Within r2SCAN, the (101) Pt$_{5}$Zn$_{4}$Ga surface (P4/mmm, No. 123) (11.2 Å thin film) (remark: doubtful: it includes the strain energy of another functional's geometry) is found to have a surface energy γ of 1.61 J m⁻².

Within LDA, the (010) surface of Si5CGe4 (Cm) (5.6 Å film) (remark: doubtful: it includes the strain energy of another functional's geometry) is found to have a surface energy γ of 1.31 J m⁻².

Within r2SCAN, the (101) surface of BaRuP (P4/nmm) (7.4 Å film) is found to have a surface energy γ of 0.94 J m⁻².

Within HSE06, the (110) LaYAgAl surface (F$\bar{4}$3m, No. 216) (7.8 Å thin film) (remark: doubtful: it includes the strain energy of another functional's geometry) is found to have a surface energy γ of 0.96 J m⁻².

The (10-10) surface of Y3Pt2AgIn3 (P-62m) (20.0 Å film) was studied in HSE06 (remark: doubtful: it includes the strain energy of another functional's geometry), where its surface energy γ equals 1.40 J m⁻².

Within LDA, the (10$\bar{1}$0) Mg$_{6}$MnGa$_{2}$ surface (P$\bar{6}$2m, No. 189) (13.9 Å thin film) (remark: not the ground state; doubtful: it includes the strain energy of another functional's geometry) is found to have a surface energy γ of 0.87 J m⁻².

the (010) Y$_{6}$Rh$_{5}$Pd surface (Cmmm, No. 65) (14.4 Å thin film) was studied in vdW-DF3-opt2 (remark: doubtful: it includes the strain energy of another functional's geometry), where its surface energy γ equals 1.47 J m⁻².

the (110) BeCdSe$_{2}$ surface (I$\bar{4}$2d, No. 122) (4.0 Å thin film) was studied in PBEsol, where its surface energy γ equals 0.38 J m⁻².

the (10$\bar{1}$0) In$_{2}$S surface (P31m, No. 157) (22.8 Å thin film) was studied in PBEsol, where its surface energy γ equals 0.40 J m⁻².

Within PBEsol, the (101) La$_{5}$Ag$_{4}$Al surface (P4/mmm, No. 123) (11.0 Å thin film) is found to have a surface energy γ of 1.12 J m⁻².

the (11$\bar{2}$0) ordered Mg$_{0.4}$Cd$_{0.6}$S surface (R$\bar{3}$m, No. 166) (7.5 Å thin film) was studied in PBEsol+D3(BJ) (remark: doubtful: it includes the strain energy of another functional's geometry), where its surface energy γ equals 1.16 J m⁻².

Within LDA, the (110) MgZrRhZn surface (F$\bar{4}$3m, No. 216) (9.1 Å thin film) (remark: doubtful: it includes the strain energy of another functional's geometry) is found to have a surface energy γ of 1.65 J m⁻².

Within PET-OMAD-S (machine-learned potential), the (110) ordered Hf$_{0.5}$Ti$_{0.5}$Si$_{2}$ surface (F222, No. 22) (4.2 Å thin film) is found to have a surface energy γ of 2.11 J m⁻².

Within MACE-MPA-0 (machine-learned potential), the (110) surface of Zr6C3O2 (C2/m) (14.1 Å film) is found to have a surface energy γ of 2.11 J m⁻².

the (10$\bar{1}$0) Au$_{3}$Cu$_{3}$Ga surface (P6$_{3}$/m, No. 176) (12.5 Å thin film) was studied in PET-OMat-S (machine-learned potential), where its surface energy γ equals 0.96 J m⁻².

Within r2SCAN, the (110) surface of Sr4Mg5La (P4/mmm) (11.5 Å film) is found to have a surface energy γ of 0.56 J m⁻².

Within PBEsol, the (010) surface of HfSb2 (Pnnm) (18.7 Å film) is found to have a surface energy γ of 0.99 J m⁻².

the (110) CsCl-type ThSe surface (15.3 Å thin film) was studied in HSE06 (remark: doubtful: it includes the strain energy of another functional's geometry), where its surface energy γ equals 1.13 J m⁻².

the (100) YFe$_{4}$Ge$_{2}$ surface (P4$_{2}$/mnm, No. 136) (10.7 Å thin film) was studied in PET-OMat-S (machine-learned potential), where its surface energy γ equals 1.66 J m⁻².

the (100) FeCo$_{4}$ surface (I4/m, No. 87) (9.4 Å thin film) was studied in PBEsol, where its surface energy γ equals 2.83 J m⁻².

the (11$\bar{2}$0) Hf$_{3}$NbAl$_{2}$C$_{2}$ surface (P3m1, No. 156) (6.4 Å thin film) was studied in MACE-MPA-0 (machine-learned potential), where its surface energy γ equals 2.06 J m⁻².

the (11$\bar{2}$0) Ta$_{4}$C$_{2}$SbAs surface (P$\bar{6}$m2, No. 187) (8.3 Å thin film) was studied in HSE06 (remark: doubtful: it includes the strain energy of another functional's geometry), where its surface energy γ equals 2.29 J m⁻².

Within PBEsol, the (010) surface of Hg3ZnS4 (Cm) (6.1 Å film) is found to have a surface energy γ of 0.32 J m⁻².

The (110) surface of LiScIrSb (F-43m) (4.5 Å film) was studied in vdW-DF-C09 (remark: doubtful: it includes the strain energy of another functional's geometry), where its surface energy γ equals 1.56 J m⁻².

Within SevenNet-0 (machine-learned potential), the (100) YSc$_{2}$Sb$_{3}$ surface (I4/mmm, No. 139) (6.3 Å thin film) is found to have a surface energy γ of 0.97 J m⁻².

Within r2SCAN, the (110) HfV$_{2}$WN$_{2}$ surface (P4mm, No. 99) (6.5 Å thin film) is found to have a surface energy γ of 2.14 J m⁻².

Within r²SCAN+D3(BJ), the (100) rutile-type SiO$_{2}$ surface (8.4 Å thin film) is found to have a surface energy γ of 1.64 J m⁻². As measured, SiO2 (amorphous) has a mean surface energy of 0.27 J/m² (surface enthalpy).

Within PET-OMAD-S (machine-learned potential), the (010) TlCdBr$_{3}$ surface (Pnma, No. 62) (4.1 Å thin film) is found to have a surface energy γ of 0.10 J m⁻².

the (10$\bar{1}$0) MgScNi surface (P$\bar{6}$2m, No. 189) (18.2 Å thin film) was studied in MACE-MPA-0 (machine-learned potential), where its surface energy γ equals 1.13 J m⁻².

Within r2SCAN, the (010) double perovskite MgLa$_{2}$RhO$_{6}$ surface (5.6 Å thin film) is found to have a surface energy γ of 1.41 J m⁻².

Within PBEsol, the (11$\bar{2}$0) zeta-Ti$_{4}$N$_{3}$ surface (5.9 Å thin film) is found to have a surface energy γ of 2.92 J m⁻².

the (100) NiAg$_{2}$Cu$_{4}$ surface (I4mm, No. 107) (5.5 Å thin film) was studied in LDA (remark: doubtful: it includes the strain energy of another functional's geometry), where its surface energy γ equals 2.10 J m⁻².